Simulation summary

C7H7CoNO6 [C2/c, No. 15] / r²SCAN+rVV10 / mean N on-site force constant 624 N/m / mean H on-site force constant 249 N/m / mean Co on-site force constant 172 N/m / mean C on-site force constant 819 N/m / mean O on-site force constant 467 N/m
Pd2SnO6 [C2/m] / r²SCAN+rVV10 / mean Pd on-site force constant 597 N/m / mean Sn on-site force constant 393 N/m / mean O on-site force constant 239 N/m
Ca2MgP2 [Cmc21] / DFT-r2SCAN / mean Ca on-site force constant 77 N/m / mean Mg on-site force constant 108 N/m / mean P on-site force constant 108 N/m
Ca1 Fe1 O1 Se1 [Pnma, No. 62] / DFT-r2SCAN / mean Ca on-site force constant 95 N/m / mean Fe on-site force constant 162 N/m / mean O on-site force constant 178 N/m / mean Se on-site force constant 94 N/m
ordered SrTe0.25S0.75 [R-3m, No. 166] / r²SCAN+rVV10 / mean Sr on-site force constant 80 N/m / mean Te on-site force constant 85 N/m / mean S on-site force constant 74 N/m
Bi1 O3 Sb1 [Pnnm, No. 58] / r²SCAN+rVV10 / mean Bi on-site force constant 269 N/m / mean Sb on-site force constant 301 N/m / mean O on-site force constant 181 N/m
Cu2MgSiTe4 [I-42m] / r²SCAN+rVV10 / mean Cu on-site force constant 69 N/m / mean Mg on-site force constant 78 N/m / mean Si on-site force constant 174 N/m / mean Te on-site force constant 128 N/m
ordered BaTe0.75S0.25 [Pmmm, No. 47] / r²SCAN+rVV10 / mean Ba on-site force constant 62 N/m / mean Te on-site force constant 62 N/m / mean S on-site force constant 39 N/m
Sr2PtAlO6 [P-1] / DFT-r2SCAN / mean Sr on-site force constant 102 N/m / mean Pt on-site force constant 749 N/m / mean Al on-site force constant 209 N/m / mean O on-site force constant 193 N/m
manganese silicon telluride (Mn3Si2Te6) [P-31c, No. 163] / r²SCAN+rVV10 / mean Mn on-site force constant 51 N/m / mean Si on-site force constant 203 N/m / mean Te on-site force constant 99 N/m
Li6 Nb2 O11 Sr3 [Pmma, No. 51] / DFT-r2SCAN / mean Li on-site force constant 73 N/m / mean Sr on-site force constant 141 N/m / mean Nb on-site force constant 536 N/m / mean O on-site force constant 181 N/m
Cu1 Ge1 S7 Y3 [P6_3, No. 173] / DFT-r2SCAN / mean Y on-site force constant 112 N/m / mean Cu on-site force constant 111 N/m / mean Ge on-site force constant 273 N/m / mean S on-site force constant 134 N/m
C14H10O6U [C2/m, No. 12] / r²SCAN+rVV10 / mean U on-site force constant 776 N/m / mean H on-site force constant 230 N/m / mean C on-site force constant 799 N/m / mean O on-site force constant 351 N/m
Cr1 Cu2 S4 [I-42m, No. 121] / r²SCAN+rVV10 / mean Cu on-site force constant 122 N/m / mean Cr on-site force constant 422 N/m / mean S on-site force constant 170 N/m
Cu2 Pd5 Ta1 [I4/mmm, No. 139] / DFT-r2SCAN / mean Ta on-site force constant 136 N/m / mean Pd on-site force constant 158 N/m / mean Cu on-site force constant 101 N/m
C5 Ti8 [R-3m, No. 166] / DFT-r2SCAN / mean Ti on-site force constant 245 N/m / mean C on-site force constant 250 N/m
BaZnMnSe3 [Cmcm] / r²SCAN+rVV10 / mean Ba on-site force constant 62 N/m / mean Zn on-site force constant 101 N/m / mean Mn on-site force constant 49 N/m / mean Se on-site force constant 91 N/m
Bi2 Ir2 Nb1 Sc1 [Pmn2_1, No. 31] / DFT-r2SCAN / mean Sc on-site force constant 128 N/m / mean Nb on-site force constant 203 N/m / mean Ir on-site force constant 200 N/m / mean Bi on-site force constant 188 N/m
Co1 Rb2 S2 [Ibam, No. 72] / r²SCAN+rVV10 / mean Rb on-site force constant 34 N/m / mean Co on-site force constant 121 N/m / mean S on-site force constant 91 N/m
Mo1 Nd2 O10 Se2 [P-1, No. 2] / DFT-r2SCAN / mean Nd on-site force constant 196 N/m / mean Mo on-site force constant 949 N/m / mean Se on-site force constant 530 N/m / mean O on-site force constant 230 N/m
natrotantite (Na2Ta4O11) / DFT-r2SCAN / mean Na on-site force constant 30 N/m / mean Ta on-site force constant 487 N/m / mean O on-site force constant 242 N/m
full-Heusler Co2MnAl / DFT-r2SCAN / mean Co on-site force constant 185 N/m / mean Mn on-site force constant 207 N/m / mean Al on-site force constant 178 N/m
rhombohedral phosphorus / r²SCAN+rVV10 / mean P on-site force constant 144 N/m
O4 Sn1 Zr1 [C2/c, No. 15] / DFT-r2SCAN / mean Zr on-site force constant 309 N/m / mean Sn on-site force constant 417 N/m / mean O on-site force constant 224 N/m
MgMn2SnO6 [R3] / r²SCAN+U / mean Mg on-site force constant 139 N/m / mean Mn on-site force constant 295 N/m / mean Sn on-site force constant 422 N/m / mean O on-site force constant 199 N/m
Ca3 Cu1 O6 Rh1 [C2/c, No. 15] / DFT-r2SCAN / mean Ca on-site force constant 111 N/m / mean Cu on-site force constant 218 N/m / mean Rh on-site force constant 595 N/m / mean O on-site force constant 168 N/m
Cs2 Na1 O4 V1 [P2_1/m, No. 11] / DFT-r2SCAN / mean Cs on-site force constant 39 N/m / mean Na on-site force constant 57 N/m / mean V on-site force constant 809 N/m / mean O on-site force constant 209 N/m
Cu4 K2 Se9 Y4 [C2/m, No. 12] / DFT-r2SCAN / mean K on-site force constant 30 N/m / mean Y on-site force constant 115 N/m / mean Cu on-site force constant 49 N/m / mean Se on-site force constant 104 N/m
Ca1 O6 Y2 Zr1 [R3, No. 146] / DFT-r2SCAN / mean Ca on-site force constant 150 N/m / mean Y on-site force constant 239 N/m / mean Zr on-site force constant 360 N/m / mean O on-site force constant 168 N/m
F7 Rb3 U1 [Cm, No. 8] / r²SCAN+U / mean Rb on-site force constant 43 N/m / mean U on-site force constant 409 N/m / mean F on-site force constant 75 N/m
Mg1 O6 Si1 Te1 [P-31c, No. 163] / DFT-r2SCAN / mean Mg on-site force constant 113 N/m / mean Si on-site force constant 483 N/m / mean Te on-site force constant 846 N/m / mean O on-site force constant 297 N/m
rutile-type ferrous fluoride / r²SCAN+U / mean Fe on-site force constant 189 N/m / mean F on-site force constant 106 N/m